Ca3Nb4O12F2 [R-3m] by r2SCAN → formation enthalpy -3.2 eV/atom
Y2NiSi [P2_1/m] by r2SCAN → formation enthalpy -0.7 eV/atom
NaNbS6 [Cc] by r2SCAN → formation enthalpy -0.8 eV/atom
Mn2SiO4 [Pnma] by r2SCANh → formation enthalpy -2.5 eV/atom; vs experimental value: formation enthalpy -1730.5 kJ/mol (298 K)
K2Sn2Se3 [I2_13] by r2SCAN+rVV10 → formation enthalpy -0.9 eV/atom
Te-I by r2SCAN+rVV10 → formation enthalpy 0.0 eV/atom; vs experimental value: Te (amorphous): formation enthalpy 2.7 kcal/mol (298 K, amorphous precipitate)
Hg3SiO2F6 [P-3m1] by HSE06+D3 → formation enthalpy -2.0 eV/atom
HeSc18Si54 [Pm], NM calculation by r2SCAN → formation enthalpy -0.3 eV/atom
MnSnTeO6 [P321] by r2SCAN+U → formation enthalpy -1.7 eV/atom
Sr2Nb5O9 [P4/mmm] by PBEsol → formation enthalpy -2.6 eV/atom
CaGa4O7 [C2/c] by r2SCAN+rVV10 → formation enthalpy -2.3 eV/atom
ferberite (FeWO4) [P2/c] by r2SCAN+rVV10 → formation enthalpy -2.1 eV/atom; vs experimental value: formation enthalpy -276 kcal/mol (298 K)
Ca24CrRu5O36 [P-3] by r2SCAN → formation enthalpy -2.7 eV/atom
Ba4HfO6 [R-3c] by r2SCAN → formation enthalpy -3.1 eV/atom
ZrNi4As2 [P4_2/mnm] by r2SCAN+rVV10 → formation enthalpy -0.6 eV/atom
CaPd2PH [Cmcm] by r2SCAN+rVV10 → formation enthalpy -0.8 eV/atom